Simulation summary

r²SCAN predicts that interstitial Ni diffusion in Ti (P6$_3$/mmc, no. 194) has a local magnetic moment on Ni in the most stable configuration of 0 Bohr magnetons, a defect relaxation volume in the ground state of 13.7 Å³ and a shortest Ni–Ti interatomic distance in the most stable configuration of 2.17 angstrom.